* SiH adsorbed on Mo(111): rev-vdW-DF2 shortest bond from adsorbate Si to surface Mo 2.51 Å, shortest bond from adsorbate H to surface Mo 1.91 Å, Si-H bond length within the adsorbate 1.69 Å